compound; symmetry; theory; result
Cs₃NaU₂S₆; C2/m, No. 12; r2SCAN+rVV10; U atomic magnetic moment μ(U) 1.95 μB
Na₂CeYSe₄; P2/m, No. 10; r2SCAN+rVV10; Ce atomic magnetic moment μ(Ce) 1.01 μB
Cs₂AmBr₆; P3̄m1, No. 164; r2SCAN+rVV10; Am atomic magnetic moment μ(Am) 5.36 μB
CrFe₈; I4/mmm, No. 139; r²SCAN; Cr atomic magnetic moment μ(Cr) -2.56 μB
Fe₂Co₅; R3̄m, No. 166; r²SCAN; Fe atomic magnetic moment μ(Fe) 2.93 μB
CsNiUSe₃; Cmcm, No. 63; r2SCAN+rVV10; "Ni atomic magnetic moment μ(Ni) -0.84 μB; U atomic magnetic moment μ(U) 1.95 μB"
LiBa₃Mo₂O₉; P3̄m1, No. 164; r2SCAN+U; Mo atomic magnetic moment μ(Mo) 0.28 μB
Y₂MnFe; R3m, No. 160; r2SCAN+rVV10; "Mn atomic magnetic moment μ(Mn) 2.54 μB; Fe atomic magnetic moment μ(Fe) -1.99 μB"